First-principles data

DFT (PBEsol) run on Ag3Au2(001) slab in Immm, 14.3 Å film finished: density of electronic states g(E) within roughly 0.2 eV on either side of the Fermi level = 0.269 states/eV per atom
rev-vdW-DF2 run on CuIr2Nb, (100)-cut slab, about 8 Å thick ({110} on the underlying tetragonal axes) finished: density of electronic states g(E) within roughly 0.2 eV on either side of the Fermi level = 0.877 states/eV per atom
vdW-DF-C09 run on VZrSb, (100)-cut slab, about 8 Å thick (on the ordered crystal's own axes) finished: density of electronic states g(E) within roughly 0.2 eV on either side of the Fermi level = 0.728 states/eV per atom
hybrid DFT (HSE06) run on MoTa2N3(10-11) slab in P-62m, 9.7 Å film finished: density of electronic states g(E) within roughly 0.2 eV on either side of the Fermi level = 0.236 states/eV per atom
DFT (PBEsol) run on Rh7Nb3 in C2/m finished: density of electronic states g(E) within roughly 0.2 eV on either side of the Fermi level = 0.701 states/eV per atom, Hill-averaged shear modulus GH = 131.4 GPa, Young's modulus (Voigt–Reuss–Hill average) = 339.1 GPa, Poisson's ratio (Voigt–Reuss–Hill average) = 0.290, longitudinal wave speed cL in a polycrystal = 6.239 km/s, transverse elastic wave velocity in the polycrystal = 3.393 km/s
DFT (PBEsol) run on InCaSrN(001) slab in Cmcm, 4.9 Å film (remark: doubtful) finished: density of electronic states g(E) within roughly 0.2 eV on either side of the Fermi level = 0.498 states/eV per atom
DFT (r2SCAN) run on FeTaZr2(110) slab in P4mm, 10.9 Å film finished: density of electronic states g(E) within roughly 0.2 eV on either side of the Fermi level = 0.774 states/eV per atom, spin polarization P close to the Fermi level = -13.73 %, maximum atom-resolved spin moment = 2.107 Bohr magnetons
r2SCAN+SOC run on Ti4AuZnC2 in P-6m2, (11-20) surface, 7.6 Å film finished: density of electronic states g(E) within roughly 0.2 eV on either side of the Fermi level = 0.617 states/eV per atom
r2SCAN+SOC run on In2Ti2N in R-3m finished: density of electronic states g(E) within roughly 0.2 eV on either side of the Fermi level = 0.534 states/eV per atom
r2SCAN+rVV10 run on MnW3V4(110) slab in P4/mmm, 8.5 Å film finished: density of electronic states g(E) within roughly 0.2 eV on either side of the Fermi level = 0.785 states/eV per atom
DFT (LDA) run on CaSbF6 in R-3 (remark: doubtful: the cells may differ in a second way, such as a distortion that only some of them made, so their differences needn't come from the stated change) finished: density of electronic states g(E) within roughly 0.2 eV on either side of the Fermi level = 0.562 states/eV per atom
hybrid DFT (HSE06) run on Y2Sb(100) slab in P4/nmm, 6.6 Å film finished: density of electronic states g(E) within roughly 0.2 eV on either side of the Fermi level = 0.823 states/eV per atom